Computed values

We ran DFT-LDA on PbGeSeTe (space group R3m, no. 160) (remark: without LO-TO splitting) and found that its highest optical phonon frequency at Γ is 156 cm⁻¹.